First-principles data

According to r²SCAN+rVV10, initially bare α-Al2O3(1-102), after replacing 6.6 O per nm² by 2 Cl each (1.22 nm² cell) (remark: a rebuilt layer, which a real surface needn't reach) has a mean Bader charge before the modification (lifted surface Al bonded to 4 Cl of the added atoms) of 2.58 e, a mean Bader charge after the modification (lifted surface Al bonded to 4 Cl of the added atoms) of 2.50 e, a mean length of the intact back bonds to O before the modification (lifted surface Al bonded to 4 Cl of the added atoms) of 1.891 Å and a mean length of the intact back bonds to O after the modification (lifted surface Al bonded to 4 Cl of the added atoms) of 1.930 Å.

At the r²SCAN+rVV10 level, AlN (0001) slab carrying 0.75 F per top Al plus 4.0 adsorbed HF per nm² (in-plane supercell area: 1.00 nm2) (remark: a rebuilt layer, which a real surface needn't reach; the polar slab has an unscreened field) shows a mean Bader charge before the modification (surface Al bonded to 1 F of the added atoms) of 2.52 e, a mean Bader charge after the modification (surface Al bonded to 1 F of the added atoms) of 2.54 e, a mean length of the intact back bonds to N before the modification (surface Al bonded to 1 F of the added atoms) of 1.905 Å and a mean length of the intact back bonds to N after the modification (surface Al bonded to 1 F of the added atoms) of 1.873 Å.

At the r²SCAN+rVV10 level, initially unpassivated palladium (111) surface with oxygen adsorbed to an areal density of 7.6 atoms/nm² (in-plane supercell area: 0.79 nm2) (remark: a rebuilt layer, which a real surface needn't reach; its electronic state is in doubt; r2SCAN+rVV10's magnetism here may be an artefact) shows a mean Bader charge before the modification (surface Pd bonded to 1 O of the added atoms) of -0.01 e, a mean Bader charge after the modification (surface Pd bonded to 1 O of the added atoms) of 0.25 e, a mean length of the intact back bonds to Pd before the modification (surface Pd bonded to 1 O of the added atoms) of 2.752 Å and a mean length of the intact back bonds to Pd after the modification (surface Pd bonded to 1 O of the added atoms) of 2.733 Å.

According to r²SCAN+rVV10, 4H-SiC(11-20) with 1.9 Cl per nm² adsorbed onto the initially bare surface (in-plane supercell area: 1.07 nm2) has a mean Bader charge before the modification (surface Si bonded to 1 Cl of the added atoms) of 2.76 e, a mean Bader charge after the modification (surface Si bonded to 1 Cl of the added atoms) of 2.95 e, a mean length of the intact back bonds to C before the modification (surface Si bonded to 1 Cl of the added atoms) of 1.796 Å and a mean length of the intact back bonds to C after the modification (surface Si bonded to 1 Cl of the added atoms) of 1.854 Å.

At the r²SCAN+rVV10 level, the fluorinated rutile GeO2(110) surface (5.6 terminal and 5.6 bridging F per nm²) after adsorption of 7.5 HF per nm² (in-plane supercell area: 1.07 nm2) (remark: a rebuilt layer, which a real surface needn't reach; sensitive to the slab's thickness) shows a mean Bader charge before the modification (surface O bonded to 1 H of the added atoms) of -1.30 e, a mean Bader charge after the modification (surface O bonded to 1 H of the added atoms) of -1.27 e, a mean length of the intact back bonds to Ge before the modification (surface O bonded to 1 H of the added atoms) of 1.894 Å and a mean length of the intact back bonds to Ge after the modification (surface O bonded to 1 H of the added atoms) of 1.899 Å.

At the r²SCAN+rVV10 level, Ge(111), with one Cl on each top Ge atom, after adsorbing 7.2 O per nm² (1.25 nm² cell) (remark: a rebuilt layer, which a real surface needn't reach) shows a mean Bader charge before the modification (surface Ge bonded to 1 O of the added atoms) of -0.01 e, a mean Bader charge after the modification (surface Ge bonded to 1 O of the added atoms) of 0.66 e, a mean length of the intact back bonds to Ge before the modification (surface Ge bonded to 1 O of the added atoms) of 2.450 Å and a mean length of the intact back bonds to Ge after the modification (surface Ge bonded to 1 O of the added atoms) of 2.429 Å.

According to r²SCAN+rVV10, initially bare rutile SnO2(110), after replacing 4.7 O per nm² by S (in-plane supercell area: 1.29 nm2) (remark: sensitive to the slab's thickness) has a mean Bader charge before the modification (surface Sn bonded to 1 S of the added atoms) of 2.57 e, a mean Bader charge after the modification (surface Sn bonded to 1 S of the added atoms) of 2.42 e, a mean length of the intact back bonds to O before the modification (surface Sn bonded to 1 S of the added atoms) of 2.104 Å and a mean length of the intact back bonds to O after the modification (surface Sn bonded to 1 S of the added atoms) of 2.092 Å.